At the r2SCAN on HSE06 geometries level, the (B_Si + P_Si) complex in alpha-quartz SiO2 (P3_221) (charge -1, spin 1/2, about C1 symmetry, nucleus: O with 1 B at 1.49 Å and 1 P at 1.60 Å, 1.6 Å from the atom with the most spin) (remark: this charge is never the stable one) shows a nuclear quadrupole coupling constant of ¹⁷O of -6.52 MHz and a Voronoi spin population of the atom of 0.189 electrons.